Simulation summary

Na3ScO3 (Pm-3m) by PBEsol -> bulk elastic modulus 99 GPa
SrIn5Pd2 (Immm) by SevenNet-0 (machine-learned potential) -> bulk elastic modulus 50 GPa
MoRhCu (Imm2) by PET-OMat-S (machine-learned potential) -> bulk elastic modulus 218 GPa
SrLaAgGe (F-43m) by MACE-MPA-0 (machine-learned potential) -> bulk elastic modulus 44 GPa
Sr2La2NaLiS2Se4 (Amm2) by PBEsol -> bulk elastic modulus 44 GPa
BaAg4La (F-43m) by HSE06 -> bulk elastic modulus 46 GPa
KRb3SeTe (R3m) by PBEsol -> bulk elastic modulus 14 GPa
CaMg2Au2 (I4/mmm) by PET-MAD-S 1.6 (machine-learned potential) -> bulk elastic modulus 62 GPa
V3Mo2Ru (P4/mmm) by PBEsol -> bulk elastic modulus 255 GPa
BaBi (P-6m2) by PET-OMAD-S (machine-learned potential) -> bulk elastic modulus 26 GPa
Mg2Bi2S4IBr (Cm) by PBEsol -> bulk elastic modulus 43 GPa
BaSrAl4S4Se4 (C222) by HSE12s -> bulk elastic modulus 34 GPa
Mg2SnTe3 (P-3m1) by PET-OMat-S (machine-learned potential) -> bulk elastic modulus 43 GPa
LiNbIrGa (F-43m) by PBEsol -> bulk elastic modulus 186 GPa
GaAl2Sb3 (C222) by r2SCAN -> bulk elastic modulus 55 GPa
AuInAg2 (P4/mmm) by PBEsol -> bulk elastic modulus 103 GPa